Computed values

Formula & Case & Method & Remark & Result \\
\hline
a-Al2O3 slab with 7.2 surface OH per nm² & reaction O-H* + MoCl5 → O-MoCl4* + HCl at a full inhibitor layer of (dimethylamino)trimethylsilane (bound by SiMe3(NMe2) + H* → SiC3H9* + C2H7N; 2.7 per nm²), in-plane cell area 1.11 nm², pressure of the gas 10 Pa & transition-state theory on HSE06-D3(BJ)//r2SCAN+rVV10 & not checked against measurements; one patch of a glass that a learned potential made; the slab has a lower form; with estimated vibrations & Arrhenius activation energy of the reaction from the adsorbed state at 400 °C 1.07 eV; log10(k/s⁻¹) from the adsorbed state at 400 °C 3.7; log10 of the back-reaction rate constant in s⁻¹ at 400 °C 11.7; log10 of the reaction probability at 400 °C -7.7 \\
β-Si3N4(0001) with 6.0 OH/nm² and 6.0 NH/nm² & reaction O-H* + Ru(EtCp)2 → O-Ru(EtCp)* + EtCpH (Ru(EtCp)2 = bis(ethylcyclopentadienyl)ruthenium) at a full inhibitor layer of bis(dimethylamino)dimethylsilane (bound by SiMe2(NMe2)2 + H* → SiC4H12N* + C2H7N; 2.0 per nm²), less one molecule per cell,, in-plane cell area 1.50 nm², pressure of the gas 10 Pa & transition-state theory on rev-vdW-DF2//r2SCAN+rVV10 & not checked against measurements; from a constrained structure, not a true saddle; the slab has a lower form; with estimated vibrations & Arrhenius activation energy of the reaction from the adsorbed state at 250 °C 1.28 eV; log10(k/s⁻¹) from the adsorbed state at 250 °C 0.8; log10 of the reaction probability at 250 °C -15.6 \\